First-principles data

formula & space group & system & method & remark & result \\
\hline
aqueous conversion of [FeF(OH)(H2O)4] (octahedral, quintet) to [FeF(OH)(H2O)3] (square pyramidal, quintet) & - & balanced by liquid water & PBE0-D3(BJ)/SMD//B3LYP-D4 with no outer waters & not checked against measurements & standard Gibbs energy change (ΔG°, 25 °C) -6.8 kJ/mol \\
amorphous In2O3 & - & O atom (bonded to 4 In; 3.39 Å from the defect) at interstitial H (charge +1; as a hydroxyl; nearest metals In at 2.7 Å, In at 2.8 Å, In at 3.1 Å, In at 3.2 Å and In at 3.2 Å) & r2SCAN & not checked against measurements; a learned potential made the glass; includes a lasting rearrangement of the glass; without the cell's charged background, about 0.2 eV higher per unit of positive charge; with the core hole its sign may differ & ΔEB(O 1s, initial state) with respect to the pristine-film O average 0.08 eV; initial-state oxygen 1s core-electron binding energy minus that of the same atom without the defect 0.05 eV \\
(101)-oriented α-cristobalite SiO2 with 4.9 single surface silanol groups per square nanometer & - & etch step (*O)2SnF2 + HF(g) + H2O(g) → (*O)SnF3···*OH + H2O(g) (HF adding across the Sn-O back bond, with H2O as the proton's relay; once the site has reacted with 1 HF; Sn in place of the reacting Si atom; the site also has a dative bond to *OH), 1.63 nm² cell & HSE06-D3(BJ)//r2SCAN+rVV10 & - & calculated Eg of the thin slab before reaction, surface states included 6.07 eV; energy of the highest occupied state of the initial slab, referenced to vacuum -9.27 eV; lowest unoccupied level of the slab relative to the vacuum level before reaction -3.20 eV; calculated post-step slab gap (thin slab, incl. surface states, free of gaseous products) 6.66 eV; vacuum-aligned highest occupied level of the product slab, free of gaseous products -9.37 eV; lowest unoccupied eigenvalue of the reacted slab, referenced to the vacuum level, with no gas-phase products present -2.71 eV \\
Al occupying W sites at the coincidence-lattice interface of tetragonal WSi2(110) against Ti-terminated TiN(111) & - & most stable site, one solute atom per 0.71 nm², matched at 4:9 surface cells, rotated by 0.2°, TiN strained by 1.2% and 0.4% & r2SCAN & an idealized interface, with no sites tried inside the TiN & minimum Al-Si distance from the solute 2.43 angstrom; minimum Al-Ti distance from the solute 2.63 angstrom; minimum Al-W distance from the solute 2.95 angstrom; Bader charge on the Al solute atom 1.33 e; Hirshfeld spin moment of the Al solute 0.00 μB; Voronoi polyhedral volume of the Al solute atom 14.4 Å3 \\
reaction Al(CH3CH(CH2)CH3)I2* → Al(CH3CH(CH2)CH3)I* + I* on Al-terminated θ-CuAl2(001) & - & - & r2SCAN+rVV10//rev-vdW-DF2 & this method puts whole depositions too far uphill & reaction energy at infinite separation of the adsorbed species -0.08 eV \\
a-InGaZnO4 at a low density of 5.24 g/cm³ & - & metal with a share of the trapped electrons at interstitial H (charge -1; with two electrons trapped on metals) & LAK ΔSCF on r2SCAN geometries & not checked against measurements; a learned potential made the glass; some sites may ionize in a larger cell; most sites include a lasting rearrangement of the glass; most sites are probably less stable than at charge +1 & 1-sigma scatter of the Zn 2p core-electron binding energy shift (ΔCEBE) across 4 sites where the atom concerned is zinc 0.36 eV \\
bare W(110) & - & tetrakis(dimethylamido)zirconium adsorbed on a full inhibitor layer of aniline (bound by aniline → C6H6N* + ½ H2; 2.0 per nm²), 1.48 nm² cell & transition-state theory on rev-vdW-DF2//r2SCAN+rVV10 & not checked against measurements; its electronic state is in doubt; with estimated vibrations & Arrhenius parameter Ea of molecular desorption at 250 °C 0.74 eV; decadic logarithm of the molecular desorption rate constant in s⁻¹ at 150 °C 10.1; decadic logarithm of the molecular desorption rate constant in s⁻¹ at 250 °C 11.8; decadic logarithm of the molecular desorption rate constant in s⁻¹ at 350 °C 13.0 \\
clean strained Si(001)-(2×1), ε∥ = −1.5% & - & reaction C (second layer) + Si (top layer) → C (top layer) + Si (second layer) (direct exchange between the top two layers; the two bonded atoms swap places directly, with no adatom or vacancy to help), 2.29 nm² cell & RPBE//r2SCAN+rVV10 & not checked against measurements; a bare dimer is flat rather than buckled in some state & Ea 2.29 eV; Ea,rev 2.44 eV \\
clean a-HfO2 & - & reaction Hf(OCH3)* + CH3OH(g) → Hf(OCH3)2* + H* (on O) at a top Hf atom (originally bonded to 5 O), 1.19 nm² cell & r2SCAN+rVV10 & not checked against measurements; a state may be metastable; one patch of a glass that a learned potential made & ΔE of ligand uptake -1.61 eV \\
the aqueous cleavage of the Si-N bond of Si(NH2)2(OH)-NHSiH3 (a cluster model of silicon nitride) by H2SO4 & - & 3 further explicit waters, etchant at 1 mol/L, its parts already together, associative path & B3LYP-D4/C-PCM & this method missed its lab check; probably overstates the barrier, as another protonated group would leave first; ωB97M-V's Si-N barriers are far below those from measured etch rates & free energy difference at 25 °C between the two points that fix the ωB97M-V barrier (upper minus lower) 36.4 kJ/mol \\
CaSi & Cmcm, no. 63 & C at an interstitial site & PBEsol & not checked against measurements & formation energy above that of the most favorable C site, at the Ca-rich extreme where the formation energy of a native defect falls to zero 1.27 eV; formation energy above that of the most favorable C site, at the Si-rich extreme where the formation energy of a native defect falls to zero 0.00 eV; relative formation energy of C (most stable site = 0) at chemical potentials midway between the two limits 0.00 eV \\
non-crystalline In–Ga–Zn oxide with [In]:[Ga]:[Zn] = 1:3:2 & - & O atom (bonded to 2 Ga and 2 Zn; 3.79 Å from the defect) at an O vacancy holding one H (charge -1; as H on metal; the missing O was bonded to 3 Ga; nearest metals Ga at 1.4 Å, In at 2.1 Å, Zn at 2.4 Å, Ga at 3.3 Å and Ga at 3.4 Å) & LAK on r2SCAN geometries & such values missed their lab check; a learned potential made the glass; metals trap two of the electrons, and in HSE06 such forms are almost never as stable as charge +1 & ¹⁷O QCC (C_Q) -2.23 MHz \\
Dy-doped, O-deficient anatase TiO2 (2 Dy_Ti + 1 V_O in 12 f.u.) & - & lowest arrangement found, stress-free, space group P1, the ideal anatase cell's axes a ≤ b & PBEsol & the same calculation in r2SCAN+rVV10 missed its lab check; the anatase cell is partly reconstructed; the cell is polar, so this may be a frozen ferroelectric's response & soft-mode frequency along the a axis 187 cm⁻¹; soft-mode frequency along the b axis 125 cm⁻¹; ω_soft (E ∥ c) 297 cm⁻¹; soft-mode fraction of the ionic dielectric constant along a 0.06; soft-mode fraction of the ionic dielectric constant along b 0.11; fraction of the c-axis ionic permittivity due to the soft mode 0.11 \\
non-crystalline In–Ga–Zn oxide with [In]:[Ga]:[Zn] = 2:1:1 & - & O atom (bonded to 1 In and 2 Ga; 3.85 Å from the defect) at an O vacancy holding two H (charge +2; as one H on metal and a hydroxyl; the missing O was bonded to 1 In, 1 Ga and 1 Zn; nearest metals Ga at 1.8 Å, Zn at 2.1 Å, In at 2.1 Å, Ga at 3.0 Å and Zn at 3.6 Å) & r2SCAN & not checked against measurements; a learned potential made the glass; includes a lasting rearrangement of the glass; without the cell's charged background, about 0.2 eV higher per unit of positive charge; with the core hole its sign may differ & ΔEB(O 1s, initial state) with respect to the pristine-film O average -0.05 eV; initial-state oxygen 1s core-electron binding energy minus that of the same atom without the defect -0.29 eV \\
gas-phase dissociation GaH2(OSiMe3) → GaH2 + OSiMe3 & - & - & PBE0-D3(BJ)//ωB97X-D3(BJ) & not checked against measurements & dissociation energy at 0 K 4.57 eV \\
V_O in a-In-Ga-Zn-O (In:Ga:Zn = 3:2:1) & - & mean over sites & DD-PBE0 & a learned potential made the glass; may be too deep; leaves out levels buried in the valence band, so may be too shallow; some of its traps are shallow in r2SCAN, and may ionise in a larger cell & occupied KS defect level relative to the CBM, charge state 0 -1.84 eV \\